First-principles data

| crystal | space group | system | method | remark | result | measured |
|---|---|---|---|---|---|---|
| Hf1 N4 Nb2 Zr1 | P3m1 | on the lattice of HfZrRu2N4 | HSE06+D3(BJ) | - | DOS within ~0.2 eV of EF 0.251 states/eV per atom | - |
| As3 Pd4 Sr2 | I-4m2 | +1% biaxial strain in the (001) plane | vdW-DF3-opt1 | - | DOS within ~0.2 eV of EF 0.423 states/eV per atom; energy difference ΔE with respect to the unstrained lattice 1.295 meV atom⁻¹; average in-plane normal stress (+ tensile, − compressive) 1.226 GPa | - |
| Ag1 Al5 Cu1 Rh1 | P3m1 | - | DFT-r2SCAN | - | DOS within ~0.2 eV of EF 0.303 states/eV per atom | - |
| Fe5Ga2Al | I4/mmm | spins ferromagnetic | DFT-r2SCAN | doubtful: it relaxed to a cell whose proportions differ from the given one's by over 8% | DOS within ~0.2 eV of EF 0.537 states/eV per atom; degree of spin polarisation around EF -36.29 %; maximum spin magnetic moment on a single atom 2.720 μB | - |
| Al1 Cr2 Mn3 | P4/mmm | at 10 GPa | DFT-PBEsol | - | DOS within ~0.2 eV of EF 0.681 states/eV per atom | - |
| Al3 Fe4 Mn1 | P4/mmm | +2% uniaxial strain along [001], other dimensions held | DFT-HSE06 | - | DOS within ~0.2 eV of EF 0.300 states/eV per atom; degree of spin polarisation around EF -34.81 %; maximum spin magnetic moment on a single atom 4.021 μB; energy difference ΔE with respect to the unstrained lattice 87.67 meV atom⁻¹; axial stress under uniaxial loading (tensile positive) -2.604 GPa | - |
| CeLi2Au3 | P4/mmm | - | MS-B86bl | - | DOS within ~0.2 eV of EF 0.929 states/eV per atom | - |
| Cu1 In1 Ni2 | P4/mmm | - | DFT-HSE06 | - | DOS within ~0.2 eV of EF 0.236 states/eV per atom | - |
| ditantalum silicide | I4/mcm | +1.6% uniaxial strain along [100] | DFT (LDA) | - | DOS within ~0.2 eV of EF 0.571 states/eV per atom | - |
| Co1 Cu1 Ti1 | I4mm | at 5 GPa | TM | - | DOS within ~0.2 eV of EF 0.696 states/eV per atom; average band velocity magnitude at EF 2.291 10⁵ m/s; degree of spin polarisation around EF -43.02 %; maximum spin magnetic moment on a single atom 0.845 μB | - |
| Ge2ZnS2Te | P-3m1 | - | DFT-PBEsol | - | DOS within ~0.2 eV of EF 0.050 states/eV per atom | - |
| F6 Ti1 Y1 | Fm-3m | -1% biaxial strain in the (110) plane | DFT-PBEsol | - | DOS within ~0.2 eV of EF 0.862 states/eV per atom; degree of spin polarisation around EF 100 %; maximum spin magnetic moment on a single atom 0.678 μB; energy difference ΔE with respect to the unstrained lattice 1.521 meV atom⁻¹; average in-plane normal stress (+ tensile, − compressive) -1.477 GPa | - |
| manganese ditelluride | R-3m | -1.6% biaxial strain in the (0001) plane | rev-vdW-DF2 | - | DOS within ~0.2 eV of EF 0.708 states/eV per atom; degree of spin polarisation around EF -21.90 %; maximum spin magnetic moment on a single atom 2.818 μB; energy difference ΔE with respect to the unstrained lattice 2.371 meV atom⁻¹; average in-plane normal stress (+ tensile, − compressive) -0.859 GPa | unstrained MnTe2 (pyrite, Pa-3): ordered moment = 5 μB (for Mn) |
| TaNiGa | P-62m | -2% biaxial strain in the (0001) plane | DFT-PBEsol | - | DOS within ~0.2 eV of EF 0.410 states/eV per atom; energy difference ΔE with respect to the unstrained lattice 8.368 meV atom⁻¹; average in-plane normal stress (+ tensile, − compressive) -4.881 GPa | - |
| As2 Cu2 Pb1 Sr1 | P-3m1 | on the lattice of SrCaCu2As2 | DFT-HSE06 | - | DOS within ~0.2 eV of EF 0.076 states/eV per atom | - |
| Ag1 Cu3 S2 | R-3m | - | DFT-HSE06 | - | DOS within ~0.2 eV of EF 0.029 states/eV per atom | - |